Within HSE, B7NP6 (space group I-4m2) (-3.6% [001] uniaxial strain, lateral dimensions fixed) is found to have a theoretical VBM–CBM gap of 1.1 eV.
Within mBEEF, TiWAlC (space group P-3m1) is found to have a density of states within about 0.2 eV of the Fermi energy of 0.307 states/eV per atom.
PdCu4 (space group I4/m) was studied in MEAM (force field), where its isotropic shear modulus μ (Hill approximation) equals 50.50 GPa, its E_Hill equals 136.7 GPa, its stiffness matrix element C11 equals 209.1 GPa, its stiffness matrix element C12 equals 118.4 GPa, its stiffness matrix element C13 equals 138.8 GPa and its stiffness matrix element C33 equals 193.7 GPa.
Within r²SCAN+D3(BJ), KNaCdS2 (space group I-4m2) (remark: without LO-TO splitting) is found to have a highest phonon wavenumber at q = 0 (without LO–TO splitting) of 303 cm⁻¹.
Within r²SCAN+rVV10, PbGe8C (space group R3m) is found to have a formation energy of 0.4 eV atom⁻¹.
CoNi4 (space group Immm) was studied in MEAM (force field), where its softest optical mode frequency at q = 0 (negative if unstable) equals 137.6 cm⁻¹.
La4Se3OAt4 (space group Cm) was studied in rVV10 (remark: doubtful), where its electron effective mass m* equals 1.98 mₑ.
Cs2La2SSe3 (space group P3m1) (-0.75% biaxial strain in the (0001) plane) was studied in r²SCAN, where its strain along the (0001) plane normal equals 0.511 %.
Within MACE-MPA-0 (machine-learned potential), HfVW (space group P3m1) is found to have a stiffness matrix element C44 of 60.93 GPa and a Poisson's ratio (Voigt–Reuss–Hill average) of 0.385.
BaZnGa3 (space group I4mm) was studied in HISS (remark: without LO-TO splitting), where its highest phonon wavenumber at q = 0 (without LO–TO splitting) equals 186 cm⁻¹.
WTiC (space group P-3m1) was studied in PBEsol+DMFT, where its largest lasting magnetic moment of any d shell in the paramagnetic regime equals 0.109 μ_B, its maximum instantaneous local moment of a d shell equals 1.564 μ_B and its quasiparticle mass enhancement equals 1.086.
Within HSE, LaLuIr4B4N2 (space group Cmmm) is found to have a bulk modulus B0 of 255 GPa.